DFT results

Ru5ZnSi4 (space group P4/mmm, #123)
functional: r2SCAN meta-GGA
elastic constant (C11): 473 GPa
elastic constant (C12): 129 GPa
elastic constant (C13): 146 GPa
elastic constant (C33): 423 GPa
elastic constant (C44): 54.8 GPa
elastic constant (C66): 94.6 GPa

CaSn3 (space group Pm-3m, #221)
functional: r2SCAN meta-GGA
elastic constant (C11): 81.8 GPa
elastic constant (C12): 33.6 GPa
elastic constant (C44): 29.7 GPa

MgCdTeSe (space group R3m)
functional: r2SCAN+rVV10
elastic constant (C11): 69.9 GPa
elastic constant (C12): 35.1 GPa
elastic constant (C13): 29.9 GPa
elastic constant (C33): 71.7 GPa
elastic constant (C44): 12.4 GPa
elastic constant (C14): -6.1 GPa

Ba2LaInSe4 (space group P2/m, #10)
functional: r2SCAN+rVV10
elastic constant (C11): 67.0 GPa
elastic constant (C12): 20.8 GPa
elastic constant (C13): 32.8 GPa
elastic constant (C22): 71.0 GPa
elastic constant (C23): 32.8 GPa
elastic constant (C33): 67.5 GPa

Sr3Al2Sn4 (space group C2/m, #12)
functional: r2SCAN meta-GGA
elastic constant (C11): 53.5 GPa
elastic constant (C12): 39.0 GPa
elastic constant (C13): 19.9 GPa
elastic constant (C22): 89.2 GPa
elastic constant (C23): 16.4 GPa
elastic constant (C33): 85.6 GPa

Li2In2SiSe6 (space group Cc, #9)
functional: r2SCAN+rVV10
elastic constant (C44): 15.5 GPa
elastic constant (C55): 18.3 GPa
elastic constant (C66): 17.9 GPa
elastic constant (C15): -3.5 GPa
elastic constant (C25): -1.4 GPa
elastic constant (C35): -2.5 GPa

La2FeGeO6 (space group P-1)
functional: r2SCAN+U
elastic constant (C24): -6.7 GPa
elastic constant (C25): -3.4 GPa
elastic constant (C26): -5.4 GPa
elastic constant (C34): -9.2 GPa
elastic constant (C35): -15.9 GPa
elastic constant (C36): -1.4 GPa

Ta5Cr (space group C2/m, #12)
functional: r2SCAN meta-GGA
elastic constant (C46): -2.9 GPa

MgAu3Zn4 (space group Immm, #71)
functional: r2SCAN meta-GGA
elastic constant (C11): 122 GPa
elastic constant (C12): 109 GPa
elastic constant (C13): 105 GPa
elastic constant (C22): 150 GPa
elastic constant (C23): 64.8 GPa
elastic constant (C33): 141 GPa

BaCoZnP (space group P4/nmm, #129)
functional: r2SCAN+rVV10
remark: elastically unstable
elastic constant (C11): 104 GPa
elastic constant (C12): 21.4 GPa
elastic constant (C13): 33.7 GPa
elastic constant (C33): 83.0 GPa
elastic constant (C44): -2.8 GPa
elastic constant (C66): 39.1 GPa

AgCuAl2Te4 (space group I-4, #82)
functional: r2SCAN+rVV10
elastic constant (C16): 0.2 GPa

Ta3Al3C (space group Fd-3m, #227)
functional: r2SCAN meta-GGA
elastic constant (C11): 385 GPa
elastic constant (C12): 113 GPa
elastic constant (C44): 116 GPa

K3NaV2O7 (space group C2/m, #12)
functional: r2SCAN meta-GGA
elastic constant (C44): 21.8 GPa
elastic constant (C55): 21.1 GPa
elastic constant (C66): 21.6 GPa
elastic constant (C15): -17.2 GPa
elastic constant (C25): -4.4 GPa
elastic constant (C35): -3.2 GPa

ScPdPtGa (space group F-43m, #216)
functional: r2SCAN meta-GGA
elastic constant (C11): 169 GPa
elastic constant (C12): 148 GPa
elastic constant (C44): 48.9 GPa

V3Ni4P4 (space group Pm, #6)
functional: r2SCAN meta-GGA
elastic constant (C46): 2.1 GPa

Ag2AuF (space group R3m)
functional: r2SCAN meta-GGA
elastic constant (C11): 128 GPa
elastic constant (C12): 90.5 GPa
elastic constant (C13): 96.7 GPa
elastic constant (C33): 221 GPa
elastic constant (C44): 22.0 GPa
elastic constant (C14): -5.0 GPa

YNb2Al4 (space group I4/mmm, #139)
functional: r2SCAN meta-GGA
elastic constant (C11): 213 GPa
elastic constant (C12): 90.3 GPa
elastic constant (C13): 65.9 GPa
elastic constant (C33): 210 GPa
elastic constant (C44): 82.7 GPa
elastic constant (C66): 115 GPa

AgScP2O7 (space group C2, #5)
functional: r2SCAN meta-GGA
elastic constant (C11): 232 GPa
elastic constant (C12): 85.3 GPa
elastic constant (C13): 97.4 GPa
elastic constant (C22): 174 GPa
elastic constant (C23): 119 GPa
elastic constant (C33): 202 GPa

Ti8CN2 (space group C2/m, #12)
functional: r2SCAN meta-GGA
elastic constant (C44): 98.2 GPa
elastic constant (C55): 108 GPa
elastic constant (C66): 71.0 GPa
elastic constant (C15): -13.9 GPa
elastic constant (C25): 8.9 GPa
elastic constant (C35): -2.8 GPa

Zr5Al (space group Cmmm)
functional: r2SCAN meta-GGA
elastic constant (C11): 131 GPa
elastic constant (C12): 81.1 GPa
elastic constant (C13): 80.5 GPa
elastic constant (C22): 132 GPa
elastic constant (C23): 82.2 GPa
elastic constant (C33): 128 GPa

AuGe2Se2 (space group C2/m, #12)
functional: r2SCAN+rVV10
remark: elastically unstable
elastic constant (C11): 31.6 GPa
elastic constant (C12): 17.9 GPa
elastic constant (C13): 20.0 GPa
elastic constant (C22): 117 GPa
elastic constant (C23): 21.1 GPa
elastic constant (C33): 80.5 GPa

AgSc5S8 (space group F-43m, #216)
functional: r2SCAN meta-GGA
elastic constant (C11): 97.3 GPa
elastic constant (C12): 65.3 GPa
elastic constant (C44): 30.0 GPa

Mn5In3O12 (space group P1, #1)
functional: r2SCAN+U
elastic constant (C44): 81.2 GPa
elastic constant (C55): 72.0 GPa
elastic constant (C66): 54.7 GPa
elastic constant (C14): 2.4 GPa
elastic constant (C15): -21.7 GPa
elastic constant (C16): 2.0 GPa

La2TeF4 (space group R-3m, #166)
functional: r2SCAN meta-GGA
elastic constant (C11): 168 GPa
elastic constant (C12): 80.0 GPa
elastic constant (C13): 42.3 GPa
elastic constant (C33): 159 GPa
elastic constant (C44): 34.5 GPa
elastic constant (C14): 9.9 GPa